First-principles data

Compound	Space group	Case	Method	Remark	Result
AlH(CH3)I* → AlH(CH3)* + I* on Al/Cu-terminated η2-CuAl(001) (axes b < c < a)	-	-	harmonic transition-state theory on RPBE//rev-vdW-DF2	-	log10 k_fwd (s⁻¹) at 200 °C 10.5; log10 k_fwd (s⁻¹) at 300 °C 11.0; log10 k_fwd (s⁻¹) at 400 °C 11.3; log10 kb (s⁻¹ per site, unit coverages) at 300 °C 9.3; log10 of the reaction probability per incident gas molecule at 300 °C 0.0
O interstitial near the interfaces of a HfO2/SiO2/Si(110) gate stack	-	1.6 Å into the amorphous HfO2 from interface 3, the second interface of SiO2 with HfO2, bonded to 2 Hf + 1 O at charge 0, bonded to 3 Hf at charge -2, Fermi level at the VBM of Si, against O2 molecules	HISS	one site in one model; its depth differs with its charge; not checked against measurements	defect formation energy in charge state -1 1.36 eV
clean Ge(100)-p(2×2) buckled-dimer surface after addition of 3.1 Cl atoms per nm²	-	recoil ejection of GeCl from the surface, kick along the outward normal to the group GeCl as a whole, which has 3 Ge-Ge bonds to the surface and whose Ge lies 2.03 Å below the highest atom, 1.28 nm² cell at 0 K	HSE06 on r²SCAN geometries	the same calculation in r2SCAN missed its lab check on differences between elements' cohesive energies	E_removal (neutral GeCl to infinite separation, unrelaxed) 4.84 eV
amorphous oxide with a metal composition of In:Ga:Zn = 1:4:1	-	Zn atom (bonded to 4 O at 1.88 to 2.11 Å), defect-free, quenched sample 8	r2SCAN	such values missed their lab check; a learned potential made the glass; the sign means little, as η is near 1	electric quadrupole interaction constant C_Q(⁶⁷Zn) 20.1 MHz; quadrupolar asymmetry parameter ηQ 0.91
alpha-Ga2O3	R-3c	interstitial Pd	HSE06	a lower state may be missing; this method missed its lab check on levels	spectral width of the emission at T = 300 K (e⁻ capture, initial q = +3) 0.81 eV
a free-standing (-111) film of 6 cation layers cut from monoclinic (P21/c) Hf0.5Zr0.5O2	-	Hf and Zr in alternate planes, with 2 H2O taken up on each face, doped with 1 Ge for Hf per 44 Å² cell, dopants in the outermost cation layer at the face with the higher vacuum level before doping	LDA on r²SCAN+rVV10 geometries	the same calculation in r2SCAN+rVV10 missed its lab check; includes a lasting rearrangement of the host	energy change on moving Ge from the film's middle to the site, negative if favorable -0.645 eV per Ge
cluster of 4 Re atoms on pristine, unpassivated wurtzite ZnO(10-10)	-	lowest flat-lying form	r²SCAN+rVV10	-	shortest Re-Re distance in the cluster 2.20 angstrom; shortest bond length to surface O 2.00 angstrom; net atomic charge summed over the cluster, Bader method 1.40 e; net Hirshfeld spin moment of the cluster 0.0 μ_B; E_adh (vs. isolated cluster at its as-adsorbed geometry, positive if bound) 7.69 eV
TiSi2	Cmcm	interstitial Ni	r2SCAN	not checked against measurements	E_sol(Ni) vs. bulk Ni -0.09 eV